Simulation summary

Task: estimate the r²SCAN result for phosphorus replacing polonium in Ba$_{2}$CdPoO$_{6}$ (space group #225) (1 in 4).
Answer: net spin moment of the cell 1.074 μB and largest spin moment on one atom 0.167 μB

Task: estimate the r2SCAN-L result for indium replacing germanium (3-fold site) in Hf$_{2}$Ge$_{3}$SiN$_{8}$ (space group #8) (1 in 6).
Answer: net spin moment of the cell 0.938 μB and largest spin moment on one atom 0.109 μB

Task: estimate the r2SCAN+rVV10 result for oxygen replacing fluorine (site 4 of 6) in InCrBF$_{6}$ (space group #1) (16.7% O).
Answer: net spin moment of the cell 3 μB and largest spin moment on one atom 2.643 μB

Task: estimate the r2SCAN+rVV10 result for lead replacing phosphorus in ZrP$_{2}$S$_{6}$ (space group #84) (1 in 8).
Answer: net spin moment of the cell 1 μB and largest spin moment on one atom 0.360 μB

Q: What does r²SCAN give for phosphorus replacing oxygen (site 2 of 3) in calcium selenite (CaSeO$_{3}$) (space group #14) (1 in 24)?
A: The net spin moment of the cell is 1 μB and the largest spin moment on one atom is 0.402 μB.

Task: estimate the BLYP result for a neutral oxygen monovacancy (next to 1 Mn and 1 Ti) in Ba$_{3}$Ti$_{2}$MnO$_{9}$ (space group #164) (30-atom cell).
Answer: net spin moment of the cell 8 μB and largest spin moment on one atom 3.469 μB

Q: What does GGA-PBEsol give for a neutral scandium monovacancy (site 1 of 2) in Y$_{2}$Sc$_{3}$In$_{3}$N$_{8}$ (space group #35) (32-atom cell) (remark: doubtful: the moment doesn't fit the electron count, so bands are partly filled on this k-mesh)?
A: The net spin moment of the cell is 0.760 μB and the largest spin moment on one atom is 0.181 μB.

Q: What does HSE give for a neutral titanium monovacancy in a sheet of Ti$_{2}$ZrMoTe$_{8}$ (24-atom cell) (remark: not the ground state; doubtful)?
A: The net spin moment of the cell is 2.47 μB.

Q: What does AM05 give for silver replacing platinum (site 3 of 5) in Pt$_{12}$Ni$_{3}$Cu (space group #123) (4.17% Ag) (remark: doubtful)?
A: The net spin moment of the cell is 5.008 μB.

Q: What does GGA-PBEsol give for a neutral hydrogen monovacancy (4-fold site) in CsNa$_{2}$H$_{3}$ (space group #71) (30-atom cell)?
A: The net spin moment of the cell is 1 μB and the largest spin moment on one atom is 0.017 μB.

Task: estimate the Hartree-Fock result for tin replacing iron (site 2 of 2) in angelellite (Fe$_{4}$As$_{2}$O$_{11}$) (1 in 8) (remark: not the ground state).
Answer: net spin moment of the cell 34 μB

Task: estimate the GGA-PBEsol result for a neutral arsenic monovacancy (site 3 of 3) in In$_{2}$Al$_{5}$P$_{4}$As$_{3}$ (space group #160) (42-atom cell) (remark: doubtful: the moment doesn't fit the electron count, so bands are partly filled on this k-mesh).
Answer: net spin moment of the cell 0.845 μB and largest spin moment on one atom 0.066 μB

Q: What does PBEsol+D3(BJ) give for a neutral antimony monovacancy (site 2 of 2) in Al$_{5}$Sb$_{3}$Te$_{3}$ (space group #25) (44-atom cell)?
A: The net spin moment of the cell is 0.999 μB and the largest spin moment on one atom is 0.106 μB.

Q: What does LDA give for neutral antisite gallium on the antimony sublattice (site 2 of 2) in Ga$_{3}$Al$_{3}$As$_{4}$Sb$_{2}$ (space group #25) (24-atom cell)?
A: The net spin moment of the cell is 0.004 μB and the largest spin moment on one atom is 0.001 μB.

Q: What does GGA-PBEsol give for gold replacing silicon in chalcopyrite magnesium silicon arsenide (6.25% Au) (remark: doubtful)?
A: The net spin moment of the cell is 0.491 μB and the largest spin moment on one atom is 0.049 μB.

Q: What does r²SCAN give for silver replacing calcium in beta-tricalcium dinitride (1 in 18)?
A: The net spin moment of the cell is 1 μB and the largest spin moment on one atom is 0.222 μB.

Q: What does r2SCAN+D3(BJ) give for bismuth replacing tungsten in monoclinic magnesium tungsten oxide (1 in 8)?
A: The net spin moment of the cell is 1 μB and the largest spin moment on one atom is 0.325 μB.

Q: What does r2SCAN+D4 give for neutral antisite zinc on the tellurium sublattice in CdZn$_{3}$Se$_{3}$Te (space group #160) (32-atom cell)?
A: The net spin moment of the cell is 2 μB and the largest spin moment on one atom is 0.237 μB.

Task: estimate the GGA-PBEsol result for Mg substituting for Li in LiLuNiGe (space group F-43m) (1 in 8) (remark: doubtful).
Answer: net spin moment of the cell 0.369 μB and largest spin moment on one atom 0.029 μB

Q: What does LDA give for antimony replacing cadmium in CdZn$_{4}$SeTe$_{4}$ (space group #8) (1 in 5)?
A: The net spin moment of the cell is 0.976 μB and the largest spin moment on one atom is 0.619 μB.

Q: What does GGA-PBEsol give for lead replacing indium (4-fold site) in a sheet of indium zinc sulfide (ZnIn$_{2}$S$_{4}$) (1 in 8) (remark: doubtful: the moment doesn't fit the electron count, so bands are partly filled on this k-mesh)?
A: The net spin moment of the cell is 0.555 μB and the largest spin moment on one atom is 0.061 μB.

Q: What does HSEsol give for Ga substituting for Si in Cu4NiSi2S7 (space group P1) (1 in 4)?
A: The net spin moment of the cell is 3.221 μB and the largest spin moment on one atom is 1.405 μB.

Task: estimate the optB88-vdW result for silver replacing zinc in LiZn$_{2}$GaO$_{4}$ (space group #121) (1 in 8).
Answer: net spin moment of the cell 1 μB and largest spin moment on one atom 0.311 μB

Q: What does DD-r2SCANH give for antimony replacing tellurium in Ba$_{2}$Ag$_{2}$SeTeF$_{2}$ (space group #99) (1 in 4) (remark: doubtful)?
A: The net spin moment of the cell is 1 μB.